Calculated properties

* Ba3CO3Cl4(011) (space group #62), 2 Cl termination above Ba, from the bulk band edges: DFT (r2SCAN) IP 6.8 eV
* CuC5N2H5I(110) (space group #2), I termination above H, from the bulk band edges: hybrid DFT (HSE06) IP 5.7 eV
* ordered MgSiAs0.5P1.5(100) (space group #5), half a plane of P termination above MgSi, from the bulk band edges: hybrid DFT (HSE06) IP 6.1 eV
* Ni9ZnO10(101) (space group #2), 2 O (out of Ni2O2) termination above 2 Ni (out of Ni2O2), Ni2O2 and ZnNiO2, from the bulk band edges: hybrid DFT (HSE06) IP 8.1 eV
* MgB4O7(100) (space group #63), O termination above B, from the bulk band edges: DFT (r2SCAN) IP 10.2 eV
* VF4(100) (space group #14), F termination above F and V, from the bulk band edges: r²SCAN+U+rVV10 IP 9.0 eV
* SnTiS3(100) (space group #62), Sn termination above S, S, Ti and S, from the bulk band edges: r²SCAN+rVV10 IP 4.8 eV
* Cs3Zr7BCl20 (space group R-3c), (01-12) surface, ending in 2 Cl over Zr, from the bulk band edges: hybrid DFT (HSE06) IP 5.1 eV
* Zn3Ba2As2O2(103) (space group #139), half a plane of ZnO termination above BaZn, from the bulk band edges: DFT (r2SCAN) IP 3.4 eV
* Tutton's salt K2Fe(SO4)2·6H2O(001), H (out of OH2) termination above H, OH (out of OH2), 2 O, H, K, SO2H, O, H, FeO2, H, O, SO2H, K, H, 2 O, OH2, H, H, OH2 and 2 O, from the bulk band edges: hybrid DFT (HSE06) IP 5.4 eV
* Ru2MgO8(001) (space group #1), O termination above O and Ru, from the bulk band edges: r²SCAN+rVV10 IP 6.3 eV
* C6H5K2NaO7 (space group P-1), (001) surface, ending in H over O, from the bulk band edges: r²SCAN+rVV10 IP 5.5 eV
* Mn2ZnF6(001) (space group #136), MnF2 termination above MnF2, from the bulk band edges: hybrid DFT (HSE06) IP 6.4 eV
* HfSrO3(001) (space group #62), 2 O termination above O, from the bulk band edges: hybrid DFT (HSE06) IP 7.1 eV
* C12H24INaO6(01-12) (space group #148), H termination above H, H (out of HC), HC2O (out of H2C2O), O, H, HC (out of H3C) and H, from the bulk band edges: hybrid DFT (HSE06) IP 5.3 eV
* GaCuSr2O3S(100) (space group #129), GaCuSr2O3S termination above GaCuSr2O3S, from the bulk band edges: hybrid DFT (HSE06) IP 4.0 eV